| Crystal | Symmetry | Theory | Result |
|---|---|---|---|
| CdIn4As4S | R3m | HSE06 hybrid DFT | computed band gap 0.47 eV |
| Ba2Pd2Sb | C2/c | r²SCAN+rVV10 | field gradient Vzz (Ba) 8.38 ×10²¹ V/m²; field gradient's asymmetry (Ba) 0.84; quadrupole coupling size (Ba) 47.8 MHz; highest NQR line (Ba) 26.6 MHz; field gradient Vzz (Pd) 16.1 ×10²¹ V/m²; field gradient's asymmetry (Pd) 0.32 |